With r²SCAN, we obtain for As substituting for Se (site 4 of 8) in Cu4Ga3AlSe8 (P1) (1 in 16) a substitution energy E_sub of 1.25 eV.
With optB88-vdW, we obtain for Cd at the Mg position (Cd_Mg) in MgRh₂Al (P4/mmm, tetragonal) (1 out of 8) (remark: doubtful: it includes the strain energy of another functional's geometry) a substitution energy E_sub of 0.83 eV.
Calculations on Zn substituting for Cd in Cd2MnSbO6 (C2/m) (1 in 8) with r²SCAN (remark: not the ground state) yield a substitution energy E_sub of -0.17 eV.
Calculations on Pb at the Mg position (Pb_Mg) (14-fold site) in Ba₄Mg₃Ag (P4/mmm, tetragonal) (1 out of 12) with PET-MAD-S 1.6 (machine-learned potential) yield a substitution energy E_sub of -1.65 eV.
Calculations on Zn at the Ga position (Zn_Ga) (next to 3 As and 1 P) in In₅Ga₃PAs₇ (Pmm2, orthorhombic) (1 out of 6) with MS-B86bl (remark: doubtful: it includes the strain energy of another functional's geometry) yield a substitution energy E_sub of 0.69 eV.
With GGA-PBEsol, we obtain for Cu substituting for Ti in C15 TiCo2 (Fd-3m) (1 in 8) a substitution energy E_sub of 1.36 eV.
Calculations on Au at the Hg position (Au_Hg) (site 2 of 2) in CdHgTe₂ (P3m1, trigonal) (1 out of 8) with WC (remark: doubtful: it includes the strain energy of another functional's geometry) yield a substitution energy E_sub of 1.20 eV.
With BEEF-vdW, we obtain for Pt at the Ir position (Pt_Ir) in La₂Ir₃Ga (R-3m, rhombohedral) (1 out of 12) (remark: doubtful: it includes the strain energy of another functional's geometry) a substitution energy E_sub of -0.57 eV.
With r2SCAN+rVV10, we obtain for Au at the Cu position (Au_Cu) in BaCu₂O₂ (I4₁/amd, tetragonal) (1 out of 12) (remark: doubtful: it includes the strain energy of another functional's geometry) a substitution energy E_sub of 0.50 eV.
With GGA-PBEsol, we obtain for Ag at the Pd position (Ag_Pd) (next to 2 Pd, 6 Ru and 4 Ta) in Ta₂Ru₃Pd₃ (Pmmm, orthorhombic) (1 out of 12) a substitution energy E_sub of 1.24 eV.
With HSE, we obtain for Fe at the Li position (Fe_Li) in ilmenite lithium niobate (1 out of 8) (remark: doubtful: it includes the strain energy of another functional's geometry) a substitution energy E_sub of 3.11 eV.
With MACE-MPA-0 (machine-learned potential), we obtain for Cu at the Ag position (Cu_Ag) in Pd₂AgSe₄ (I4₁/amd, tetragonal) (1 out of 4) a substitution energy E_sub of -0.13 eV.
With r²SCAN, we obtain for Ti substituting for P in AgCu2PS4 (Pmn21) (1 in 4) a substitution energy E_sub of -2.68 eV.
Calculations on substitutional Br (Br_Si) in silicon (1 out of 54) with r2SCAN+rVV10 (remark: doubtful) yield a substitution energy E_sub of 2.63 eV.
Calculations on Ti at the Cr position (Ti_Cr) in AlB2-type chromium diboride (1 out of 8) with HSE (remark: doubtful: it includes the strain energy of another functional's geometry) yield a substitution energy E_sub of -2.58 eV.
With r²SCAN, we obtain for Au at the In position (Au_In) in indium arsenide (1 out of 16) (remark: doubtful) a substitution energy E_sub of 1.77 eV.
Calculations on B at the N position (B_N) (site 1 of 5) in Ti₃Cr₃CN₅ (P3m1, trigonal) (1 out of 20) with PET-OMat-S (machine-learned potential) (remark: not the ground state) yield a substitution energy E_sub of 2.61 eV.
With r²SCAN, we obtain for Sn substituting for In in InBi (P-6m2) (1 in 18) (remark: doubtful) a substitution energy E_sub of -0.03 eV.
With r2SCAN+D3(BJ)-ATM+SOC, we obtain for Se at the Sn position (Se_Sn) in chalcopyrite cadmium tin phosphide (I-42d, tetragonal) (1 out of 8) (remark: doubtful: it includes the strain energy of another functional's geometry) a substitution energy E_sub of 2.62 eV.
Calculations on Bi at the Se position (Bi_Se) in a sheet of Th₂S₂SeH₂ (1 out of 4) with optB86b-vdW (remark: doubtful: it includes the strain energy of another functional's geometry) yield a substitution energy E_sub of 3.78 eV.
With MACE-MPA-0 (machine-learned potential), we obtain for Ge at the Sb position (Ge_Sb) in Y₂Pd₆Sb₃ (P31m, trigonal) (1 out of 9) a substitution energy E_sub of -0.21 eV.
Calculations on Ni at the Pt position (Ni_Pt) in RuPt (P4/nmm, tetragonal) (1 out of 16) with r2SCAN+rVV10 yield a substitution energy E_sub of 0.30 eV.
With HSE, we obtain for Hg at the Al position (Hg_Al) (site 4 of 4) in GaAl₇As₈ (Amm2, orthorhombic) (1 out of 21) (remark: doubtful) a substitution energy E_sub of 2.46 eV.
Calculations on Fe substituting for Ni in L12 PtNi3 (Pm-3m) (1 in 24) with HSE (remark: doubtful: the cell isn't fully relaxed) yield a substitution energy E_sub of -1.20 eV.
Calculations on N at the P position (N_P) (site 1 of 2) in B₇P₂As₃Sb₂ (R3m, rhombohedral) (1 out of 6) with r²SCAN yield a substitution energy E_sub of 2.61 eV.
With MACE-MPA-0 (machine-learned potential), we obtain for Pt at the Ni position (Pt_Ni) in RuNiCu₈Al₂ (P3m1, trigonal) (1 out of 4) a substitution energy E_sub of -0.41 eV.
Calculations on Ge substituting for Ga in Ba2GaSn6 (Fm-3m) (1 in 4) with optB88-vdW (remark: doubtful: it includes the strain energy of another functional's geometry) yield a substitution energy E_sub of 0.38 eV.
With GGA-PBEsol, we obtain for Sn at the As position (Sn_As) (next to 1 Al and 3 In) in In₂Al₃As₂Sb₃ (Cm, monoclinic) (1 out of 6) (remark: doubtful) a substitution energy E_sub of 1.33 eV.
With MACE-MPA-0 (machine-learned potential), we obtain for Cu at the Ag position (Cu_Ag) (site 2 of 2) in Ag₃SnSe₄ (I-42m, tetragonal) (1 out of 12) a substitution energy E_sub of -0.22 eV.
Calculations on Si at the Se position (Si_Se) (site 3 of 4) in 6R-tantalum diselenide (R3m, rhombohedral) (1 out of 16) with r²SCAN (remark: doubtful: it includes the strain energy of another functional's geometry) yield a substitution energy E_sub of 2.63 eV.
With TM, we obtain for As at the P position (As_P) in Pd₅CdP (P4/mmm, tetragonal) (1 out of 4) (remark: doubtful: it includes the strain energy of another functional's geometry) a substitution energy E_sub of 0.53 eV.
Calculations on Cr at the Cd position (Cr_Cd) in hawleyite (cadmium sulfide) (1 out of 16) with PET-OMat-S+D3(BJ) (machine-learned potential) yield a substitution energy E_sub of 0.96 eV.